compound; space group; system; functional; result; experimental value
NaTcO(AsO4); C2/c, no. 15; (11-1) facet; r2SCAN; surface formation energy 0.6 J m⁻²; -
chrysoberyl (BeAl2O4); -; -; a learned potential, quasi-harmonic to first order, on a structure that the potential relaxed and DFT didn't; "MLIP-predicted CLTE at room temperature, averaged over the three axes 5.3 ppm/K; average coefficient of linear thermal expansion between 300 and 1000 K from a machine-learned interatomic potential 7.6 ppm/K; Grüneisen parameter γ at room temperature (MLIP) 1.23; thermal pressure coefficient αK_T at room temperature (MLIP) 3.72 MPa/K; a-axis CTE at room temperature (MLIP) 5.6 ppm/K; coefficient of thermal expansion in the b direction at room temperature calculated with a machine learning interatomic potential 5.6 ppm/K"; linear thermal expansion coefficient = 6 10⁻⁶/K (chrysoberyl, principal axis 2), Grüneisen parameter = 1.272 (olivine, 298 K, ultrasonic pulse), linear thermal expansion coefficient = 6.3 10⁻⁶/K (alexandrite)
Mo2CrB6; R-3m, no. 166; -; r2SCAN; magnetic moment 0.0 μB per atom; -
CuZr2O5; Cmmm, no. 65; -; r2SCAN; "density ρ 4.68 g/cm^3; energy relative to competing phases 103 meV atom⁻¹; E_coh per atom 6.58 eV atom⁻¹"; -
K13Cu15Te14; P1, no. 1; -; HSE06+D3; average volume per atom 26 Å³/atom; -
wurtzite AlP; P63mc, no. 186; -; r2SCAN+rVV10; average volume per atom 20 Å³/atom; -
MoSiO5; P21, no. 4; -; r2SCAN+rVV10; enthalpy of formation -2.5 eV atom⁻¹; -
Rh4CdZn4; I4mm, no. 107; -; r2SCAN; enthalpy of formation -0.4 eV atom⁻¹; -